DFT results

Task: estimate the LAK on r2SCAN geometries result for a Zn atom (neighbours O at 1.87, 1.91 and 1.99 Å; H at 1.74 Å; nearest metal Ga at 2.84 Å; 1.74 Å from the defect) at interstitial H (charge 0; as H on metal; nearest metals Zn at 1.7 Å, Zn at 1.8 Å, In at 3.0 Å, Zn at 3.1 Å and Ga at 3.5 Å) in a-InGaZnO$_4$ (low density, 5.24 g/cc) (remark: a learned potential made the glass; the structure isn't a minimum in HSE06; this form is never the stable one in HSE06).
Answer: s contribution to the local spin moment in the PAW sphere -0.003 electrons, α minus β p-electron population in the atom's PAW sphere 0.031 electrons and d-projected spin population within the atomic PAW sphere 0.060 electrons